DFT results

| Crystal | Case | Theory | Remark | Result |
|---|---|---|---|---|
| SiF₃CH₃ on (010)-oriented NiSi with a mixed Ni/Si terminating layer (crystal axes chosen so that b < a < c) | - | rev-vdW-DF2 | this method missed its lab check | adsorption energy, with more negative values meaning stronger binding -0.27 eV; formation energy w.r.t. CH₄(g) + SiH₄(g) + HF(g) + H₂(g) -4.13 eV |
| CoCp2 adsorbed on Si(110), with one H on each top Si atom | coverage 0.80 per nm², intact | ωB97M-V//r2SCAN+rVV10 | not checked against measurements | Ead (negative values indicate attraction to the surface) -0.46 eV |
| SiH4 adsorbed on Ru(0001) precovered with 5.9 Cl per nm² | 1.02 nm² cell | RPBE//rev-vdW-DF2 | the same calculation in rev-vdW-DF2 missed its lab check on clean surfaces; a pose with a barely broken bond is lower; an adsorbed state may be short-lived; only a state on top of the layer, and a chemisorbed one may have been missed; it may split as it lands | adsorption energy, with more negative values meaning stronger binding 0.14 eV |
| Ti(NMe2)4 adsorbed on bare bixbyite In2O3(111) | coverage 0.56 per nm², intact | r2SCAN+rVV10 | not checked against measurements | Ead (negative values indicate attraction to the surface) -2.82 eV |
| I adatom on Pt(111) | - | rev-vdW-DF2 | this method missed its lab check | adsorption energy, with more negative values meaning stronger binding -2.99 eV; formation energy referenced to gas-phase HI and H₂ -1.86 eV |
| GaMe3-adsorbed clean Nb(110) slab | coverage 0.81 per nm², intact | vdW-DF2 | the same calculation in r2SCAN+rVV10 missed its lab check; at best metastable, as a reacted form is lower in r2SCAN+rVV10 | Ead (negative values indicate attraction to the surface) -0.89 eV |
| SiH₄ adsorbed on the Rh(211) surface precovered with 5.6 × 10^14 Cl atoms/cm² | 1.07 nm² cell | rev-vdW-DF2 | this method missed its lab check on clean surfaces; an adsorbed state may be short-lived; only a state on top of the layer, and a chemisorbed one may have been missed; it may split as it lands | adsorption energy, with more negative values meaning stronger binding -0.18 eV |
| adsorbed SiH₄ on iPr-dad-precovered (0.6 nm⁻²) Co/Si-terminated CoSi(100) | 1.56 nm² cell, iPr-dad: 1,4-diisopropyl-1,4-diazabutadiene | r2SCAN+rVV10//rev-vdW-DF2 | the same calculation in rev-vdW-DF2 missed its lab check on clean surfaces; the energy of spin polarization is rev-vdW-DF2's; an adsorbed state may be short-lived; the slab's lower magnetic state isn't used | adsorption energy, with more negative values meaning stronger binding -1.41 eV |
| O₂ on the clean WC(0001) surface, W-terminated | coverage 1.14 per nm², intact | r2SCAN+rVV10 | this method missed its lab check; at best metastable, as a reacted form is lower in r2SCAN+rVV10 | Ead (negative values indicate attraction to the surface) -0.88 eV |
| CH₃CH(CH₂)CH₃-precovered (3.4 nm⁻²), Al-terminated θ-CuAl₂(001) with adsorbed CuI | 1.46 nm² cell | rev-vdW-DF2 | this method missed its lab check on clean surfaces; the surface itself rearranges | adsorption energy, with more negative values meaning stronger binding -3.25 eV; change in E_ads with respect to the pristine surface (positive = less strongly bound) -0.06 eV |
| (CH₃)₂NNH₂ on Ir(111) with 1.9 hfac nm⁻² preadsorbed | 1.61 nm² cell, hfac: hexafluoroacetylacetonate | RPBE//rev-vdW-DF2 | the same calculation in rev-vdW-DF2 missed its lab check on clean surfaces | adsorption energy, with more negative values meaning stronger binding -0.21 eV |
| NbBr₅ on the Si-terminated (101̄2) surface of NbSi₂ precovered with 16.9 Nb/nm² | 1.53 nm² cell | optB88-vdW//rev-vdW-DF2 | the same calculation in rev-vdW-DF2 missed its lab check on clean surfaces; the surface itself rearranges; a bond is so stretched that an adsorbate may be little more than its pieces; the layer rearranges into a lower form than its reference; an adsorbed state may be short-lived; it may split as it lands; the layer is metastable | adsorption energy, with more negative values meaning stronger binding -6.68 eV |
| CH₃OH adsorbed on a (110) molybdenum surface already carrying 2.3 acetylacetonate groups per square nanometer | 1.75 nm² cell, acac: acetylacetonate | r2SCAN+rVV10//rev-vdW-DF2 | the same calculation in rev-vdW-DF2 missed its lab check on clean surfaces; the layer has a lower arrangement that the search missed | adsorption energy, with more negative values meaning stronger binding -1.10 eV |
| CO adsorbed on bare anatase TiO2(001) | coverage 0.78 per nm², intact | ωB97M-V//r2SCAN+rVV10 | the real surface's reconstruction is left out; the surface is metastable, as it has a lower form; a bond of the surface opens | Ead (negative values indicate attraction to the surface) -1.17 eV |
| SF6 adsorbed on a free monolayer of WS2 | coverage 0.72 per nm², intact | r2SCAN+rVV10 | not checked against measurements | Ead (negative values indicate attraction to the surface) -0.22 eV |
| trisilylamine adsorbed on GaN(0001), with NH2 on three in four of the top Ga atoms and NH3 on the rest | coverage 0.95 per nm², intact | HSE06-D3//r2SCAN+rVV10 | not checked against measurements; the slab has an unscreened polarization field | Ead (negative values indicate attraction to the surface) -0.61 eV |
| atomic Cl adsorbed on hydroxylated wurtzite ZnO(0001), with 5.6 bridging OH per nm² | coverage 0.92 per nm² | r2SCAN+rVV10 | not checked against measurements; the program warned about an electronic state; a self-trapped state could be lower; the gap nearly closes, so it's sensitive to the cell and method; the slab has an unscreened polarization field; a bond of the surface opens | Ead (negative values indicate attraction to the surface) -2.31 eV; adsorption energy using one-half the total energy of free Cl₂ as the zero -1.00 eV |
| CO2 adsorbed on Si/Ti-terminated Ti5Si3(0001) | - | RPBE//rev-vdW-DF2 | the same calculation in rev-vdW-DF2 missed its lab check; the program warned about an electronic state | adsorption energy, with more negative values meaning stronger binding -1.46 eV; ΔEf (vs. H₂O(g), CH₄(g), H₂(g)) 0.56 eV |
| SiH₄(ads) on Si-terminated t-WSi₂(112) (F precoverage = 16.9 nm⁻²) | 1.24 nm² cell | rev-vdW-DF2 | this method missed its lab check on clean surfaces; the surface itself rearranges; the layer has a lower arrangement that the search missed; may include a further rebuilding of the surface | adsorption energy, with more negative values meaning stronger binding -0.22 eV; change in E_ads with respect to the pristine surface (positive = less strongly bound) 0.02 eV |
| Ru(chd)(CO)3 adsorbed on Ru/Si-terminated CsCl-type RuSi(110) | chd: 1,3-cyclohexadiene | r2SCAN+rVV10//rev-vdW-DF2 | the same calculation in rev-vdW-DF2 missed its lab check | adsorption energy, with more negative values meaning stronger binding -2.00 eV; E_form using solid Ru and CH₄, H₂O and H₂ gases as references 11.59 eV |
| adsorbed RhCl(CO)₂ on RhAl(110) (mixed Al/Rh termination, Cl precoverage 5.9 nm⁻²) | 1.01 nm² cell | optB88-vdW//rev-vdW-DF2 | the same calculation in rev-vdW-DF2 missed its lab check on clean surfaces; an adsorbed state may be short-lived | adsorption energy, with more negative values meaning stronger binding -2.18 eV |
| TiI4 adsorbed on Al-terminated Al3Ti(110) precovered with 17.1 H per nm² | 1.4 nm² cell | RPBE//rev-vdW-DF2 | the same calculation in rev-vdW-DF2 missed its lab check on clean surfaces; the surface itself rearranges; the layer rearranges into a higher form than its reference, and a lower one may exist; an adsorbed state may be short-lived; it may split as it lands; the search may have missed a lower arrangement of the layer | adsorption energy, with more negative values meaning stronger binding 0.36 eV; change in E_ads with respect to the pristine surface (positive = less strongly bound) 1.41 eV |
| TiCl4 adsorbed on Al-terminated γ-TiAl(110) precovered with 8.8 CH3 per nm² | 1.37 nm² cell | RPBE//rev-vdW-DF2 | the same calculation in rev-vdW-DF2 missed its lab check on clean surfaces; the surface itself rearranges; the layer rearranges into a higher form than its reference, and a lower one may exist; the layer has a lower arrangement that the search missed; the search may have missed a lower arrangement of the layer; may include a further rebuilding of the surface; the layer is metastable | adsorption energy, with more negative values meaning stronger binding 1.84 eV; change in E_ads with respect to the pristine surface (positive = less strongly bound) 3.12 eV |
| octafluorocyclobutane adsorbed on bare TiN(111), ending in Ti | coverage 1.08 per nm², intact | r2SCAN+rVV10 | this method missed its lab check; the slab's magnetism is unchecked; the slab's magnetism is probably much exaggerated; at best metastable, as a reacted form is lower in r2SCAN+rVV10 | Ead (negative values indicate attraction to the surface) -0.32 eV |